Task: estimate the TASK result for LuO6SbSn (P312).
Answer: theoretical band gap 4.59 eV

Task: estimate the r2SCAN+rVV10 result for Ce3Pt3Sb4 (I-43d).
Answer: formation energy per atom -1.17 eV per atom

Task: estimate the a photodiode's simulation (drift-diffusion, with HSE06's gap and AMSET on r2SCAN's bands) result for S3SnSr (Pnma).
Answer: bandwidth-efficiency product 0.00 GHz and quantum efficiency η at λ = 670 nm 0.00 %

Task: estimate the G0W0@r2SCAN result for AlGe (P63/mmc).
Answer: hot-electron lifetime at 2 eV (G0W0) 6.5 fs, hot-electron inelastic mean free path at 2 eV calculated with G0W0 5.4 nm, hot-electron inelastic mean free path at 5 eV calculated with G0W0 2.2 nm, τ_h at 2 eV (G₀W₀) 3.8 fs and inelastic mean free path (IMFP) of 2 eV holes from G₀W₀ 3.23 nm